Simulation summary

With r2SCAN+rVV10, we obtain for the (001) surface of RbGaC9Te2 (space group Fmmm) a surface energy σ of 0.12 J/m2.
Calculations on the (30-1) surface plane of IrIn31Sb32 (space group Cm) with DFT-r2SCAN yield an adsorption energy of intact CH4 (r²SCAN) of -0.09 eV.
Calculations on BaRuO3 (space group P-6m2) with DFT-r2SCAN yield a theoretical density of 6.57 g/cc, a ΔE vs. competing phases of 29 meV atom⁻¹ and an E_coh per atom of 5.39 eV per atom.
Calculations on W3MoS8 (space group P-6m2) with r2SCAN+rVV10 yield a cell volume per atom of 18.1 A^3/atom.